Simulation summary

formula & symmetry & system & method & result \\
\hline
Hg2 Np1 O4 & P-1 & temp. 300 K & r2SCAN+rVV10 & lattice thermal conductivity (a) 4.4 W/(m K); lattice thermal conductivity (b) 1.8 W/(m K); lattice thermal conductivity (c) 2.9 W/(m K) \\
K2Mn3V2O8(CO3) & P63/m & at 600 K & r2SCAN+U & lattice thermal conductivity 1.4 W/(m K); isotopically pure lattice thermal conductivity 1.4 W/(m K); lattice thermal conductivity in 100 nm grains 1.3 W/(m K); lattice thermal diffusivity 0.52 mm²/s; isochoric heat capacity 2.72 MJ/(m³ K); heat capacity weighted anharmonic linewidth percent of frequency 6.9 \\
chromium antimony triselenide (CrSbSe$_{3}$) & P2$_{1}$/m & temp. 300 K & r2SCAN+rVV10 & lattice thermal conductivity 5.0 W/(m K); isotopically pure lattice thermal conductivity 5.1 W/(m K); lattice thermal conductivity in 100 nm grains 2.9 W/(m K); lattice thermal diffusivity 3.1 mm²/s; isochoric heat capacity 1.63 MJ/(m³ K); heat capacity weighted anharmonic linewidth percent of frequency 1.1 \\
Cl1 Mo1 O4 Tb1 & C2/m & temp. 300 K & r2SCAN & lattice thermal conductivity 2.0 W/(m K); isotopically pure lattice thermal conductivity 2.0 W/(m K); lattice thermal conductivity in 100 nm grains 1.7 W/(m K); lattice thermal diffusivity 1.1 mm²/s; isochoric heat capacity 1.88 MJ/(m³ K); heat capacity weighted anharmonic linewidth percent of frequency 4.3 \\